DFT results

Q: What does r2SCAN+rVV10//rev-vdW-DF2 give for MoOBr₃* on Mo(321) (remark: the same calculation in rev-vdW-DF2 missed its lab check; some starts fell apart, so it may be short-lived)?
A: The adsorption energy, with more negative values meaning stronger binding is -7.38 eV and the formation energy ΔE_f with respect to solid molybdenum and gaseous HBr, H₂O and H₂ is -8.15 eV.

Q: What does HSE06-D3//r2SCAN+rVV10 give for H₂ on an a-HfO₂ surface with an OH density of 6.7 nm⁻² (molecular adsorbate, areal density 0.84 nm⁻²) (remark: not checked against measurements; one small patch, and a learned potential made the glass)?
A: The E_ad (negative values indicate attraction to the surface) is -0.15 eV.

Q: What does ωB97M-V//r2SCAN+rVV10 give for ZnEt2 adsorbed on amorphous Al2O3 with 7.2 F per nm² (molecular adsorbate, areal density 0.45 nm⁻²) (remark: not checked against measurements; one small patch, and a learned potential made the glass; the surface is metastable, as it has a lower form; at best metastable, as a reacted form is lower in r2SCAN+rVV10; a bond of the surface opens)?
A: The E_ad (negative values indicate attraction to the surface) is -1.06 eV.

Task: estimate the ωB97M-V//r2SCAN+rVV10 result for HF/α-cristobalite SiO₂(101) with 4.9 Si–CH₃ nm⁻² (molecular adsorbate, areal density 0.61 nm⁻²) (remark: not checked against measurements).
Answer: E_ad (negative values indicate attraction to the surface) -0.42 eV

Task: estimate the r2SCAN+rVV10//rev-vdW-DF2 result for Al(CH₃CH(CH₂)CH₃)Cl₂(ads) on RhAl(110) terminated by a mixed Al/Rh layer (remark: the same calculation in rev-vdW-DF2 missed its lab check).
Answer: adsorption energy, with more negative values meaning stronger binding -2.26 eV and formation energy ΔE_f with respect to solid aluminum and gaseous CH₄, HCl and H₂ -1.62 eV

Task: estimate the HSE06-D3//r2SCAN+rVV10 result for Zr(NEtMe)4 adsorbed on Si(100)-(2×1), with one OH and one H on each dimer, and every OH on the same side of the row (molecular adsorbate, areal density 0.42 nm⁻²) (remark: not checked against measurements; at best metastable, as a reacted form is lower in r2SCAN+rVV10).
Answer: E_ad (negative values indicate attraction to the surface) -1.14 eV

Task: estimate the optB88-vdW//rev-vdW-DF2 result for RuO₂(ads) on CO-precovered Ru(0001) with a CO areal density of 3.9 × 10^14 cm⁻² (1.02 nm² surface supercell) (remark: the same calculation in rev-vdW-DF2 missed its lab check on clean surfaces).
Answer: adsorption energy, with more negative values meaning stronger binding -4.76 eV and adsorption energy penalty vs. the clean surface (positive = weaker binding) 0.20 eV

Task: estimate the HSE06-D3//r2SCAN+rVV10 result for HNMe2 adsorbed on fluorinated wurtzite ZnO(10-10), with 11.9 F per nm² (molecular adsorbate, areal density 0.75 nm⁻²) (remark: not checked against measurements; the surface is metastable, as it has a lower form; a bond of the surface opens).
Answer: E_ad (negative values indicate attraction to the surface) -1.50 eV

Q: What does rev-vdW-DF2 give for Mo(CO)₆ adsorbed on TiN(111) with a full monolayer of O at the next N lattice sites and 1/3 ML H bonded to the O (molecular adsorbate, areal density 1.08 nm⁻²) (remark: not checked against measurements; an idealized termination)?
A: The E_ad (negative values indicate attraction to the surface) is -0.45 eV.

Q: What does rev-vdW-DF2 give for cyclic CH₂CH₂CH₂CHCH adsorbed on Si-terminated TaSi₂(10-12) (remark: this method missed its lab check)?
A: The adsorption energy, with more negative values meaning stronger binding is -1.04 eV and the E_f (vs. CH₄(g), H₂(g)) is 3.77 eV.